{"formula": "tetragonal Mn1 Mo1 Nb1 Ta1(110) surface", "sg": "#99", "case": "8.8 Å film", "xc": "DFT (PBEsol)", "work function [eV]": 4.59}
{"formula": "Fe4PtNi3", "sg": "R3m", "case": "(11-20) surface, 6.4 Å film", "xc": "DFT (PBEsol)", "work function [eV]": 4.53}